Computed values

1. tetragonal TaMoN (P4/nmm), neutral point defect V_{N}, nitrogen-rich environment: r²SCAN ΔEf 3.36 eV